First-principles data

compound; space group; system; functional; change in cell volume induced by one extra sodium atom [Å³]; change in total magnetic moment of the cell on adding one Na atom [μB]
Nb2Mo2O11; P21/c; interstitial Na; r²SCAN; 0.0; 0.00